{"formula": "BaNi2Cu3", "sg": "Cmcm", "case": "manganese-on-nickel substitution (Mn_Ni), 1 out of 8", "xc": "SCAN+rVV10", "density of states N(E) averaged over approximately EF ± 0.4 eV [states/eV per atom]": 0.557, "spin polarization near the Fermi level [%]": -22.46, "net spin magnetization integrated over the cell [μB]": 6.439, "maximum local spin moment [μB]": 3.944}
{"formula": "GaAl2N2As", "sg": "P1", "case": "neutral interstitial copper (Cu_i), 24-site supercell", "xc": "r²SCAN", "density of states N(E) averaged over approximately EF ± 0.4 eV [states/eV per atom]": 0.112}
{"formula": "TaSn3S6Se2", "case": "neutral Sn vacancy (next to 6 S) in a sheet, 36-atom cell", "xc": "r2SCAN+SOC", "density of states N(E) averaged over approximately EF ± 0.4 eV [states/eV per atom]": 0.251}
{"formula": "MoPt3", "sg": "Pmmm", "case": "Ni substituting for Pt (next to 4 Mo and 8 Pt), 4.17% Ni", "xc": "r2SCAN+rVV10+SOC", "density of states N(E) averaged over approximately EF ± 0.4 eV [states/eV per atom]": 0.777}
{"formula": "ScAu8Ag2", "sg": "C2/m", "xc": "MVS", "density of states N(E) averaged over approximately EF ± 0.4 eV [states/eV per atom]": 0.273}
{"formula": "Au2AgAl", "sg": "P4/mmm", "xc": "HSE06", "density of states N(E) averaged over approximately EF ± 0.4 eV [states/eV per atom]": 0.247}
{"formula": "Pt12AgZn3", "sg": "P4/mmm", "case": "neutral Pt vacancy (site 3 of 5), 32-atom cell", "xc": "r²SCAN", "density of states N(E) averaged over approximately EF ± 0.4 eV [states/eV per atom]": 0.732}
{"formula": "MnFe3Si4", "sg": "R3", "case": "molybdenum-on-iron substitution (Mo_Fe), 1 out of 12", "xc": "PBEsol", "density of states N(E) averaged over approximately EF ± 0.4 eV [states/eV per atom]": 0.849, "spin polarization near the Fermi level [%]": -0.45, "net spin magnetization integrated over the cell [μB]": 0.231, "maximum local spin moment [μB]": 0.076}
{"formula": "Ta5V2C7", "sg": "R-3m", "xc": "BEEF-vdW", "density of states N(E) averaged over approximately EF ± 0.4 eV [states/eV per atom]": 0.392}
{"formula": "ScPd6Sn2", "sg": "P-62m", "xc": "r²SCAN", "density of states N(E) averaged over approximately EF ± 0.4 eV [states/eV per atom]": 0.289}
{"formula": "TiSi2", "sg": "P3212", "case": "silver-on-silicon substitution (Ag_Si), 1 out of 18", "xc": "vdW-DF", "density of states N(E) averaged over approximately EF ± 0.4 eV [states/eV per atom]": 0.534}
{"formula": "HfTi2CrC4", "sg": "P-1", "case": "boron-on-carbon substitution (B_C) (next to 2 Cr, 1 Hf and 3 Ti), 1 out of 16", "xc": "r²SCAN", "density of states N(E) averaged over approximately EF ± 0.4 eV [states/eV per atom]": 0.296, "spin polarization near the Fermi level [%]": 50.47, "net spin magnetization integrated over the cell [μB]": 6.84, "maximum local spin moment [μB]": 1.988}